Computed values

Calculations on Ti2NbC2N [I4mm, No. 107] (uniaxial strain ε = -4.5% along [100]) with DFT (PBEsol) yield a density of electronic states g(E) within roughly 0.2 eV on either side of the Fermi level of 0.325 states/eV per atom, an E_strain of 33.47 meV atom⁻¹ and a σ_uniaxial (tensile > 0) of -23.83 GPa. With DFT (PBE), we obtain for ZnSnPAs [R3m, No. 160] a density of electronic states g(E) within roughly 0.2 eV on either side of the Fermi level of 0.120 states/eV per atom.